Computed values

Within r2SCAN+rVV10, the (1 1 1) facet of As1 Ge1 Te2 (Pmmm) (top layer half a plane of AsTe, then GeTe) is found to have an E_surf of 0.24 J m-2.
Within r2SCAN, the (0001) facet of B2 Rh6 Sn5 (P6̄2m) (top layer half a plane of Sn₂B, then 3 Rh) is found to have an E_surf of 1.84 J m-2.